{"formula": "Cu2MnTe4", "sg": "Imma", "xc": "DFT (r2SCAN)", "mean atoms-in-molecules (AIM) charge on Cu [e]": 0.25, "mean atoms-in-molecules (AIM) charge on Mn [e]": 0.88, "mean atoms-in-molecules (AIM) charge on Te [e]": -0.34}
{"formula": "LiGa(CO3)2", "sg": "R-3", "xc": "DFT (r2SCAN)", "mean atoms-in-molecules (AIM) charge on Li [e]": 0.92, "mean atoms-in-molecules (AIM) charge on Ga [e]": 2.09, "mean atoms-in-molecules (AIM) charge on C [e]": 2.40, "mean atoms-in-molecules (AIM) charge on O [e]": -1.30}
{"formula": "Rb3NpS4", "sg": "P2/c", "xc": "r2SCAN+rVV10", "mean atoms-in-molecules (AIM) charge on Rb [e]": 0.80, "mean atoms-in-molecules (AIM) charge on Np [e]": 2.03, "mean atoms-in-molecules (AIM) charge on S [e]": -1.11}
{"formula": "Cu2SiSe3", "sg": "Cmc2_1", "xc": "DFT (r2SCAN)", "mean atoms-in-molecules (AIM) charge on Cu [e]": 0.43, "mean atoms-in-molecules (AIM) charge on Si [e]": 2.00, "mean atoms-in-molecules (AIM) charge on Se [e]": -0.95}
{"formula": "MgZr4C3", "sg": "R-3m", "xc": "DFT (r2SCAN)", "mean atoms-in-molecules (AIM) charge on Zr [e]": 1.59, "mean atoms-in-molecules (AIM) charge on C [e]": -2.10}
{"formula": "CsKNa2Se2", "sg": "P4mm", "xc": "r2SCAN+rVV10", "mean atoms-in-molecules (AIM) charge on Cs [e]": 0.71, "mean atoms-in-molecules (AIM) charge on K [e]": 0.81, "mean atoms-in-molecules (AIM) charge on Na [e]": 0.81, "mean atoms-in-molecules (AIM) charge on Se [e]": -1.57}
{"formula": "LaYCuAg", "sg": "F-43m", "xc": "DFT (r2SCAN)", "mean atoms-in-molecules (AIM) charge on La [e]": 1.28, "mean atoms-in-molecules (AIM) charge on Y [e]": 1.52, "mean atoms-in-molecules (AIM) charge on Cu [e]": -1.32, "mean atoms-in-molecules (AIM) charge on Ag [e]": -1.48}
{"formula": "NbCrIr6", "sg": "P-6m2", "xc": "DFT (r2SCAN)", "mean atoms-in-molecules (AIM) charge on Nb [e]": 1.64, "mean atoms-in-molecules (AIM) charge on Cr [e]": 1.14, "mean atoms-in-molecules (AIM) charge on Ir [e]": -0.46}